DFT results

Calculations on the model's only O atom bonded to two Al and two Ga in the amorphous Al2O3 in a stack of amorphous Al2O3 on amorphous InGa3Zn2O8 with PBEsol on HSE06 geometries (remark: atoms' shifts narrowly missed their lab check; one small model of the interface; includes this model's interface dipole) yield an initial-state O 1s BE shift vs. the mean BE inside a-InGa3Zn2O8 of 0.41 eV.
With rev-vdW-DF2, we obtain for W substituting for one Mo atom at a depth of 0.6 Å in Si-terminated Mo3Si(110) (remark: this method missed its lab check on pure metals) a substitution energy of W for Mo relative to bulk W and bulk Mo of 0.39 eV and a segregation energy E_seg with respect to the same type of site at a depth of 4.1 Å (negative if this site is favoured) of 0.04 eV.
With ωB97M-V//r²SCAN+rVV10, we obtain for HCOOH adsorbate on a substrate-free MoS2 monolayer (coverage 0.72 per nm², intact) (remark: not checked against measurements) an E_ads (negative for stable adsorption) of -0.25 eV.
Calculations on the perovskite modification of LaAlO3 ((111) film at -2% biaxial strain, space group C2/m, pseudocubic axes a ≤ b ≤ c) with r²SCAN+rVV10 (remark: not checked against measurements; its symmetry isn't settled; from finite fields, so perhaps 2-3% low) yield an a-axis high-frequency permittivity ε_∞ of 4.39, an electronic dielectric constant ε_∞ along b of 4.42 and an electronic (ion-clamped) permittivity along c of 4.43.
With rev-vdW-DF2, we obtain for the reaction of Cu(CH3)* with H* forming Cu* and CH4* on Cu(111) (remark: this method missed its lab check; the saddle is only one stage's, and another may be higher; DFT didn't follow the whole path) an activation energy E_a (reference: reactants adsorbed separately) of 0.74 eV.
With r2SCAN meta-GGA, we obtain for the Σ3 (33-1)/(1 1 13)[1-10] asymmetric tilt grain boundary in diamond-cubic Si (remark: not checked against measurements) a grain boundary energy of 0.806 J m⁻² and an excess volume per unit area of 0.11 Å.
With rev-vdW-DF2, we obtain for CH2CHC* on ScSi(010) (Sc/Si termination, cell with c < a < b) (remark: this method missed its lab check) an E_form using CH4 gas and H2 gas as references of 3.25 eV.
With r²SCAN (VASP), we obtain for interstitial Li at the triple Shockley stacking fault (5,3) on (0001) in SiC (P63mc) (4H polytype, Zhdanov numbers counted towards the Si face, charge +1, relative to its lowest site in the bulk on the polar fault's lower-energy side) (remark: not checked against measurements; uncertain by about 0.01 eV from the potential step across the fault) a site energy at 0.3 Å from the fault center toward the cation face, next to 4 C of 0.184 eV, a site energy E_site for a position adjacent to 4 Si and 6 C, offset 0.3 Å from the middle of the fault toward the anion-polar face of 1.575 eV, an E_site (2.2 Å from the fault midplane toward the anion face, neighbors: 4 C) of 0.130 eV, a site energy at 2.7 Å from the fault center toward the cation face, next to 3 C of 0.377 eV, a site energy E_site for a position adjacent to 4 Si and 6 C, offset 2.8 Å from the middle of the fault toward the anion-polar face of 1.526 eV and an E_site (4.7 Å from the fault midplane toward the anion face, neighbors: 4 C) of 0.066 eV.